Calculated properties

Pb3Ge10Te10S3 (R3, rhombohedral), temperature: 300, bands: hse06, carriers: holes, doping: 19 by strained cells' stresses (r2SCAN+rVV10) -> input longitudinal modulus for the AMSET calculation 61 GPa
LaAsSe (Pnma, orthorhombic), temperature: 600, bands: hse06, carriers: electrons, doping: 19 by strained cells' stresses (r2SCAN+rVV10) -> input longitudinal modulus for the AMSET calculation 122 GPa
wurtzite beryllium telluride, temperature: 900, bands: hse06, carriers: electrons, doping: 19 by strained cells' stresses (r2SCAN) -> input longitudinal modulus for the AMSET calculation 116 GPa
In4Se3S (P63mc, hexagonal) by strained cells' stresses (r2SCAN+rVV10) -> input longitudinal modulus for the AMSET calculation 50 GPa
CaGe3Te4 (R3m, rhombohedral), temperature: 600, bands: hse06, carriers: holes, doping: 19 by strained cells' stresses (r2SCAN+rVV10) -> input longitudinal modulus for the AMSET calculation 60 GPa
Ag2CdP8 (P21/c, monoclinic), temperature: 300, bands: hse06, carriers: holes, doping: 19 by strained cells' stresses (r2SCAN+rVV10) -> input longitudinal modulus for the AMSET calculation 113 GPa
ZnInON (Pca21, orthorhombic) by strained cells' stresses (r2SCAN) -> input longitudinal modulus for the AMSET calculation 200 GPa
Rb2Na2Sn2Sb2BrCl (R3m, rhombohedral), temperature: 600, bands: hse06, carriers: electrons, doping: 19 by strained cells' stresses (r2SCAN+rVV10) -> input longitudinal modulus for the AMSET calculation 42 GPa
Na2AgSb (Cmcm), temperature: 600, bands: hse06, carriers: electrons, doping: 19 by strained cells' stresses (r2SCAN+rVV10) -> input longitudinal modulus for the AMSET calculation 51 GPa
As2Te2Se (P21/c), temperature: 600, bands: hse06, carriers: electrons, doping: 19 by strained cells' stresses (r2SCAN+rVV10) -> input longitudinal modulus for the AMSET calculation 40 GPa
BaSnGeSbAs (P42, tetragonal), temperature: 300, bands: hse06, carriers: electrons, doping: 19 by strained cells' stresses (r2SCAN) -> input longitudinal modulus for the AMSET calculation 65 GPa
HgZnTe2 (R3m), temperature: 600, bands: hse06, carriers: holes, doping: 19 by strained cells' stresses (r2SCAN) -> input longitudinal modulus for the AMSET calculation 68 GPa
Se2S (C2), temperature: 900, bands: hse06, carriers: electrons, doping: 19 by strained cells' stresses (r2SCAN) -> input longitudinal modulus for the AMSET calculation 22 GPa
diindium triselenide (In2Se3) (C2, monoclinic), temperature: 600, bands: hse06, carriers: electrons, doping: 19 by strained cells' stresses (r2SCAN+rVV10) -> input longitudinal modulus for the AMSET calculation 54 GPa
PdGa2Te4 (I4/m), temperature: 600, bands: hse06, carriers: electrons, doping: 19 by strained cells' stresses (r2SCAN) -> input longitudinal modulus for the AMSET calculation 51 GPa
Cd2AuGaTe4 (I-42m, tetragonal), temperature: 600, bands: hse06, carriers: holes, doping: 19 by strained cells' stresses (r2SCAN+rVV10) -> input longitudinal modulus for the AMSET calculation 71 GPa